Formula & Symmetry & Method & Result \\
\hline
AlB$_{2}$P$_{3}$ & No. 36 & DFT (PBE) & average distance from Al to its 4 nearest neighbors 2.354 Å \\
InGaSc$_{2}$Al$_{2}$N$_{6}$ & No. 8 & DFT (PBEsol) & average distance from Al to its 4 nearest neighbors 1.934 Å; average distance from Sc to its 4 nearest neighbors 2.082 Å \\
Al3InGa4Sb8 & P1 & DFT (PBEsol) & average distance from Al to its 4 nearest neighbors 2.669 Å \\
Al$_{3}$GaP$_{2}$As$_{2}$ & No. 6 & DFT (PBEsol) & average distance from Al to its 4 nearest neighbors 2.414 Å; average distance from Ga to its 4 nearest neighbors 2.405 Å \\
In$_{9}$Al$_{2}$GaAs$_{12}$ (indium aluminum gallium arsenide) & No. 8 & DFT (PBE) & average distance from Al to its 4 nearest neighbors 2.554 Å; average distance from Ga to its 4 nearest neighbors 2.571 Å \\